compound  space group  case  method  remark  result
La7RhTi8Sb8O48  P312  -  r²SCANh  -  calculated energy band gap 2.90 eV
CuGeAsS  R3m, No. 160  -  r²SCAN  -  volume 20.1 A^3/atom
ZrTi5N6(131)  C2/m, No. 12  -  PET-MAD  -  adsorption energy of intact H2O from a machine-learned potential, with geometries optimized by the same potential -0.79 eV
SrZnF4  I41/a, No. 88  -  r²SCAN  -  ρ_calc 4.41 g/cm3; E_hull (compound itself excluded from the hull) 17 meV atom⁻¹; cohesive energy 4.53 eV/atom
Al2SbAs  I-42d  -  HSE06  -  valence band complexity factor Nv*K* from HSE06 1.1; HSE06 hole effective mass along the lightest direction 0.45 m₀; maximum effective mass of holes over all directions with the HSE06 hybrid functional 0.54 m₀; minimum vertical separation between the two highest valence bands near the VBM (HSE06) 0.00 eV; assured Nv*K* for holes (HSE06) 1.1; assured DOS mass md* for holes from HSE06 0.53 m₀
Ce3GeTe2(001)  C2/m, No. 12  -  r²SCAN  on (001), next to Ce  Ea(NH3* dissociation, r2SCAN) 1.00 eV; DFT-r2SCAN energy of side-by-side NH3 dissociation products -2.10 eV; r2SCAN saddle-point energy for NH3 dissociation -0.088 eV
Ca2LaSi4  Immm  -  r²SCAN  -  volume 22.7 A^3/atom
SrMn2F6(10-11)  P-31m, No. 162  -  r²SCAN+U  -  ionization potential 5.71 eV
W6Fe7 mu phase(0001)  -  -  RPBE  -  energy of adsorption of COOH (GGA-RPBE) -1.77 eV; energy of adsorption of HCOO (GGA-RPBE) -2.14 eV; difference in adsorption energies ΔΔE_ads(COOH − HCOO) at the RPBE level 0.368 eV
Bi4As2Se3  P-3m1  -  r²SCAN  -  calculated energy band gap 0.68 eV
Mn2GaAl  Pmmm  (110) surface  RPBE  -  DFT (RPBE) adsorption energy for H* -0.39 eV; DFT (RPBE) adsorption energy for N* -0.46 eV; DFT-RPBE ΔΔE_ads(H − N) 0.065 eV
Ba4Cu  Cmce, No. 64  without spin polarization  r²SCAN  -  heat of formation 0.04 eV/atom